At the PBEsol level, the (001) surface of RuBiAs (P21/c) (9.0 Å film) shows a workfunction of 4.55 eV.
At the HSE06 level, the (11-20) Cd3MgS2Se2 surface (R3m, no. 160) (6.3 Å film) shows an electron affinity of 3.60 eV.
According to r²SCAN, the (001) BeGeTe4Tl2 surface (I-42m, no. 121) (16.4 Å film) has an E_surf of 0.52 J m-2.
At the HSE06 level, a neutral Al-site vacancy in AlO6TaTi (P4_2nm, no. 102) (36-atom cell) shows a theoretical largest gap near EF of 2.884 eV, a theoretical energy gap between occupied and unoccupied states of 0.256 eV, a net μ_spin per cell of 3 Bohr magnetons and a highest spin magnetic moment among all atomic sites of 0.517 Bohr magnetons.
According to LDA, the (100) CrIr2Rh surface (I4/mmm, no. 139) (7.5 Å film) has a workfunction of 5.03 eV.
At the MS-PBEl level, Al4Ni3Ru (Cmmm, no. 65) shows a mean density of states in a window of roughly ±0.4 eV centred on EF of 0.456 states/eV per atom.
At the PBEsol+DMFT level, Te4Ti2Zr (C2/m, no. 12) shows a theoretical E_gap of 0.00 eV.
According to r²SCAN, the (11-20) Br3NiRb surface (P6_3/mmc, no. 194) (7.2 Å film) (remark: not the ground state) has an E_surf of 0.15 J m-2.
At the r2SCAN+rVV10 level, a neutral Al-site vacancy in AlFe5Ti4 (P4/mmm, no. 123) (40-atom cell) shows a mean density of states in a window of roughly ±0.4 eV centred on EF of 0.494 states/eV per atom, a spin polarization around the Fermi energy of -16.80 %, a net μ_spin per cell of 9.747 Bohr magnetons and a highest spin magnetic moment among all atomic sites of 1.875 Bohr magnetons.
According to GAM, the (001) MnSbTi surface (P4/nmm, no. 129) (6.0 Å film) has a workfunction of 3.41 eV.
At the HSE12s level, substitutional Te on the Se site in SeZr2 (P6_3/mmc, no. 194) (1 in 8) shows a mean density of states in a window of roughly ±0.4 eV centred on EF of 0.458 states/eV per atom.
At the r²SCAN level, Ca2GaPt7Si3 (I-4m2, no. 119) shows an a of 4.027 Å and a lattice parameter c of 27.50 Å.